DFT results

- A-type La2O3, carbon-on-lanthanum substitution, total spin moment of 1 μB in the 0 charge state and 0 μB in the -1 charge state, with a metastable structure in the 0 charge state: r²SCAN (remark: it has rearranged away from the named sites; one charge is never the lowest (negative U); one vibration describes it poorly; the host also self-traps holes; such barriers missed their lab check, and real ones can be far lower) Marcus barrier height for hole trapping at the defect with charge -1 0.01 eV